Calculated properties

Within r²SCAN, Pt6Ga8Si (R-3) is found to have a cell volume per atom of 16.3 Å3/atom.

The neutral point defect Cu$_\text{Cd}$ (site 1 of 2) in Cd$_2$CuInSe$_4$ (Cm) (supercell size: 32 atoms, reference: pure elements) was studied in PET-MAD-S 1.6 (machine-learned potential), where its energy of formation equals 1.18 eV.

Within r²SCAN, the point defect Au$_\text{Zn}$ in GaNiO$_4$Zn (Imma) (on 1 of 4 sublattice sites) is found to have a density of states N(E) averaged over approximately E$_F$ ± 0.4 eV of 0.215 states/eV per atom, a spin polarization near the Fermi level of 83.83 %, a total spin moment per cell of 3 Bohr magnetons and a largest single-site spin moment (m$_{max}$) of 1.100 Bohr magnetons.

Within r²SCAN, Sn substituting for Ge in Sr2Pt3Al4Ge (P-4m2) (1 in 4) is found to have a lattice constant a of 4.382 angstrom, a unit-cell edge length c of 10.50 angstrom, an average distance from the dopant site to its 4 nearest neighbors of 2.716 angstrom and a relative change in volume per atom of 0.957 %.

Cs3K2NaAs2 (C2/m) was studied in SevenNet-l3i5 (machine-learned potential), where its E$_{form}$ equals -0.23 eV atom⁻¹.

AgPt$_5$ (Cmmm) was studied in GGA-PBEsol, where its cell volume per atom equals 15.2 Å3/atom.

Within HSE06, the point defect Co$_\text{Al}$ in A15 AlV$_3$ (on 1 of 8 sublattice sites) is found to have a density of states N(E) averaged over approximately E$_F$ ± 0.4 eV of 0.627 states/eV per atom, a spin polarization near the Fermi level of -25.44 %, a total spin moment per cell of 19.3 Bohr magnetons and a largest single-site spin moment (m$_{max}$) of 1.872 Bohr magnetons.

Within GGA-PBEsol, Fr4K2I3Cl3 (P-3m1) is found to have a compression modulus of 12 GPa.